| formula | method | Eb [meV/Å^2] | interlayer spacing [Å] | potential step due to the interface dipole [eV] |
|---|---|---|---|---|
| YOBr on BiOBr | r2SCAN+rVV10 | 10.6 | 3.47 | -0.0158 |